DD-RSH-CAM + a hydrogenic model with r²SCAN's band mass run on Ge4SeS3 (P-1), Ge-site Na (Na_Ge), an ordered alloy, on the 2i site with 3 S neighbours at a mean 2.44 Å (remark: this method missed its lab check) finished: acceptor ionization energy (1−/0) = 0.04 eV, (1−/0) level's depth below the conduction band minimum = 1.53 eV
PBEsol on r²SCAN geometries run on Al interstitial in a-GeS2, mean over cells' lowest sites (remark: not checked against measurements; a learned potential made the glass; the guest binds to a flaw of the glass in some cells; charge or spin leaves the guest in some cells; a charge between them is left out, as it didn't stay on the guest; inside a band) finished: (1+/3+) level relative to the valence band maximum = -0.50 eV
HISS run on polar orthorhombic HfO2 (Pca21), Hf-site Sr (Sr_Hf), net spin 2 μB at charge +2 and 1 μB at charge +1, in a metastable form at charge +1 (remark: the same atoms are lower as another defect; the host itself traps this carrier about as well; this method missed its lab check) finished: (1+/2+) level relative to the valence band maximum = 1.14 eV, (1+/2+) level's depth below the conduction band minimum = 5.83 eV
HSE06 run on Si2CN4 (Aea2), Si-site Ru (Ru_Si) (remark: less sure for a partly filled d or f shell; the host's gap may be too narrow) finished: (0/1+) level relative to the valence band maximum = 1.24 eV, donor ionization energy (0/1+) = 4.55 eV, acceptor ionization energy (1−/0) = 2.70 eV, (1−/0) level's depth below the conduction band minimum = 3.08 eV
DD-r²SCAN run on C (Fd-3m), substitutional Mn, total spin moment of 1 μB in the 0 charge state and 0 μB in the -1 charge state finished: acceptor ionization energy (1−/0) = 3.22 eV, (1−/0) level's depth below the conduction band minimum = 2.36 eV
DD-r²SCAN run on 4H-SiC (P63mc), Si-site As next to Si-site vanadium, in its lowest form at each charge (remark: the pair may not be bound; not checked against measurements) finished: (1+/2+) level relative to the valence band maximum = 0.72 eV, pressure coefficient of ε(+2/+1) − EV = 10 meV/GPa, pressure coefficient of EC − ε(+2/+1) = -7 meV/GPa
r²SCAN with HSE06 band edges run on HfZrO4 (Cmmm), Zr-site Cu (Cu_Zr) (remark: less sure for a partly filled d or f shell; the host's gap may be too narrow; this method missed its lab check) finished: (1−/2+) level relative to the valence band maximum = 0.53 eV, (1−/2+) level's depth below the conduction band minimum = 4.77 eV, (2−/1−) level relative to the valence band maximum = 1.95 eV, (2−/1−) level's depth below the conduction band minimum = 3.35 eV, (3−/2−) level relative to the valence band maximum = 3.71 eV, (3−/2−) level's depth below the conduction band minimum = 1.59 eV
r²SCAN+rVV10 with HSE06 band edges + a hydrogenic model with r²SCAN's band mass run on GaAlSb2 (P-4m2), Mg on Al's site, an ordered alloy (remark: spin-orbit coupling matters here, and is left out; this method missed its lab check) finished: acceptor ionization energy (1−/0) = 0.02 eV, (1−/0) level's depth below the conduction band minimum = 1.07 eV
r²SCAN with HSE06 band edges run on MgZn7Se8 (F-43m), Cr on Mg's site, an ordered alloy (remark: less sure for a partly filled d or f shell; a charge may not be stable; the host's gap may be too narrow; this method missed its lab check) finished: (1+/2+) level relative to the valence band maximum = 0.19 eV, (1+/2+) level's depth below the conduction band minimum = 2.31 eV
HSE06 run on GaP, Ga-site Ba (Ba_Ga) (remark: not converged with the cell's size; not checked against measurements) finished: (0/1+) level relative to the valence band maximum = 0.52 eV, donor ionization energy (0/1+) = 1.74 eV
HISS run on monoclinic ZrO2 (P21/c), Zr-site Mn (Mn_Zr), net spin 1 μB at charge +2 and 2 μB at charge +1 (remark: the spin is unsure; may be a broken-symmetry spin state; the host itself traps this carrier about as well; this method missed its lab check) finished: (1+/2+) level relative to the valence band maximum = 0.88 eV, (1+/2+) level's depth below the conduction band minimum = 5.26 eV
r2SCAN run on Bi interstitial in a-La2O3, mean over cells' lowest sites (remark: not checked against measurements; a learned potential made the glass) finished: (1+/3+) level relative to the valence band maximum = 1.66 eV, (1−/1+) level relative to the valence band maximum = 2.23 eV
PBEsol on r²SCAN geometries run on an extra Ni atom in amorphous MgSiO3, mean over cells' lowest sites (remark: not checked against measurements; a learned potential made the glass) finished: (1+/2+) level relative to the valence band maximum = 1.06 eV, (0/1+) level relative to the valence band maximum = 2.53 eV, acceptor ionization energy (1−/0) = 3.19 eV
r²SCAN with HSE06 band edges run on InAl3As4 (P-43m), Zn interstitial (Zn_i), an ordered alloy (remark: a lower state may be missing) finished: (0/2+) level relative to the valence band maximum = 1.32 eV, (0/2+) level's depth below the conduction band minimum = 0.83 eV
r²SCAN+rVV10 run on 2C_Se (adjacent sites, opposite Se planes) in freestanding 1L 2H-WSe2 (remark: such values missed their lab check) finished: (0/1+) level relative to the valence band maximum = -0.27 eV, donor ionization energy (0/1+) = 1.97 eV, defect level ε(+1/0) with respect to the vacuum level = -5.61 eV, acceptor ionization energy (1−/0) = 0.71 eV, (1−/0) level's depth below the conduction band minimum = 0.99 eV, defect level ε(0/-1) with respect to the vacuum level = -4.63 eV
DD-r²SCAN run on ZnO, Cu-H pair (Cu_Zn–H_i), net spin 1 μB at charge +1 and 0 μB at charge 0 finished: (0/1+) level relative to the valence band maximum = 2.31 eV, donor ionization energy (0/1+) = 1.04 eV